First-principles data

Within r2SCAN ΔSCF on r2SCAN+rVV10 geometries, a surface F atom (bonded to Hf, and to Al of the adsorbate; 0.5 Å below the adsorbate-free surface's top heavy atom) beside intact adsorbed AlMe2(OiPr) on F-terminated m-HfO2(-111) (18.3 F nm⁻²) (coverage 0.76 per nm²) (remark: its lab check passed, but had no case like this; the surface is metastable, as it has a lower form; a bond of the surface opens) is found to have a F 1s BE (vs. E_vac of the adsorbate-free surface, one-point calibration to experiment) of 693.01 eV.
Within PBEsol ΔSCF on r2SCAN+rVV10 geometries, an F atom (bonded to Si of the surface; F-surface Si 1.61 Å) of reacted XeF2 (split into Xe (with no bond to the surface) and 2 × F (on Si)) on Cl-capped Si(111) with Cl bonded 1:1 to the top-layer Si atoms (coverage 0.87 per nm²) (remark: its lab check passed, but had no case like this; other products may be lower) is found to have a F 1s BE (vs. E_vac of the adsorbate-free surface, one-point calibration to experiment) of 690.41 eV.
Within PBEsol ΔSCF on r2SCAN+rVV10 geometries, an F atom (bonded to Cl, and to Zr of the surface; one of 2 alike) of intact adsorbed ClF3 on bare monoclinic ZrO2(-111) (coverage 0.75 per nm²) (remark: its lab check passed, but had no case like this; at best metastable, as a reacted form is lower; less sure, as electrons probably drifted into a level that the hole pulls down) is found to have a F 1s BE (vs. E_vac of the adsorbate-free surface, one-point calibration to experiment) of 689.83 eV.
Within r2SCAN ΔSCF on r2SCAN+rVV10 geometries, a surface F atom (bonded to H and Al; donating an H bond to Br; level with the adsorbate-free surface's top heavy atom) beside reacted HBr (split into Br (on Al) and H (on F)) on AlN(0001) with 3/4 ML of F (1 ML = one per top-layer Al atom) (coverage 1.00 per nm²) (remark: its lab check passed, but had no case like this; the slab has an unscreened polarization field; the slab's own field lowers the top's lines by roughly 0.55 eV against the substrate's; other products may be lower) is found to have a F 1s BE (vs. E_vac of the adsorbate-free surface, one-point calibration to experiment) of 693.67 eV.
An F atom (in F5W; bonded to W, and to La of the surface) of the adsorbed product of the step O-H* + WF6 → O-WF5* + HF on hydroxylated (0001) slab of hexagonal La2O3 (OH coverage: 10.0 nm⁻²) (coverage 0.83 per nm²) was studied in HSE06 ΔSCF on r2SCAN+rVV10 geometries (remark: its lab check passed, but had no case like this; one of several forms of this termination; the surface is metastable, as it has a lower form; the product may have lower forms; a little less sure, as it converged slowly), where its F 1s BE (vs. E_vac of the adsorbate-free surface, one-point calibration to experiment) equals 687.60 eV.
Within r2SCAN ΔSCF on r2SCAN+rVV10 geometries, a surface F atom (bonded to Al, and to Mg of the adsorbate; 0.2 Å above the adsorbate-free surface's top heavy atom; one of 2 alike) beside intact adsorbed MgCp2 on Al2O3 (amorphous, 7.2 surface F per nm²) (coverage 0.90 per nm²) (remark: its lab check passed, but had no case like this; one small patch, and a learned potential made the glass; the surface is metastable, as it has a lower form; partly dissociated, with a bond stretched by over 18%; a bond of the surface opens) is found to have a F 1s BE (vs. E_vac of the adsorbate-free surface, one-point calibration to experiment) of 693.01 eV.